Simulation summary

The (131) surface of Zr6C5N (space group C2/m) was studied in r2SCAN, where its surface energy equals 1.64 J/m2.
Within r²SCAN+rVV10, a (10-13) slab of Si2C2H (space group No. 156) (remark: may be polar) is found to have a surface energy of 2.65 J/m2.
A (0 0 1) slab of WRu2Os (space group No. 63) was studied in r2SCAN, where its surface energy equals 2.71 J/m2.
Within r²SCAN+D4, the (001) surface of LuTe3 (space group P21/m) is found to have a surface energy of 0.11 J/m2.
A (1 0 0) slab of NiRhBi4 (space group No. 8) (NSP calculation) was studied in r²SCAN+rVV10, where its surface energy equals 0.39 J/m2.
Within r2SCAN, a (1 0 -2) slab of Pd2ZnSi (space group No. 4) is found to have a surface energy of 1.25 J/m2.
Within r2SCAN, the (301) surface of Sc5O2N3 (space group C2/m) is found to have a surface energy of 1.41 J/m2.
The (110) surface of Zn4PS2Br (space group Pc) was studied in r2SCAN, where its surface energy equals 0.39 J/m2.
Within r2SCAN, the (111) surface of NdNi4In (space group F-43m) (no spin) is found to have a surface energy of 1.58 J/m2.
Within r²SCAN+rVV10, a (3 2 1) slab of Ba2AgSb (space group No. 225) is found to have a surface energy of 0.62 J/m2.
The (120) surface of Rb3CuSi4 (space group Pmmn) was studied in r2SCAN (remark: may be polar), where its surface energy equals 0.34 J/m2.
A (1 0 1) slab of K2(NO2)(NO3) (space group No. 31) was studied in r2SCAN, where its surface energy equals 0.21 J/m2.
Within r2SCAN, a (2 1 0) slab of TiVCo2SnBi (space group No. 115) (NSP calculation) is found to have a surface energy of 1.95 J/m2.
Within r2SCAN, a (20-21) slab of Mg2CdS3 (space group No. 156) is found to have a surface energy of 0.62 J/m2.
The (011) surface of Cs8Na4La4H8OF14 (space group Pmm2) was studied in r2SCAN, where its surface energy equals 0.27 J/m2.
A (02-21) slab of CuTaO3 (space group No. 167) was studied in r²SCAN+U+rVV10, where its surface energy equals 1.23 J/m2.
Within r2SCAN, a (1 1 2) slab of AgMg2GaS4 (space group No. 121) is found to have a surface energy of 0.75 J/m2.
A (2 0 1) slab of calcium dioxide (space group No. 140) was studied in r²SCAN+rVV10, where its surface energy equals 1.35 J/m2.
A (1 0 0) slab of In14NbTe14 (space group No. 2) was studied in r²SCAN+rVV10, where its surface energy equals 0.24 J/m2.
Within PBEsol, a (0 0 1) slab of Ni8C (space group No. 12) is found to have a surface energy of 1.07 J/m2.
A (1 1 0) slab of Na2Ba3Ca5B6N12 (space group No. 10) was studied in r2SCAN, where its surface energy equals 0.86 J/m2.
A (2 1 1) slab of Nd2Ni2In (space group No. 127) (NSP calculation) was studied in r2SCAN, where its surface energy equals 1.09 J/m2.
Within r2SCAN, a (1 0 -1) slab of MnAl2O5 (space group No. 9) is found to have a surface energy of 1.66 J/m2.
Within r2SCAN, a (10-10) slab of Cu3Sn (space group No. 194) is found to have a surface energy of 0.93 J/m2.